Computed values

We ran r2SCAN's bands with HSE06's correction to the gap (with spin-orbit coupling) on orthorhombic BaGe2 (temperature: 300, doping: 20) and found that its calculated band gap (+) or band overlap (−) with spin–orbit coupling is 1.03 eV.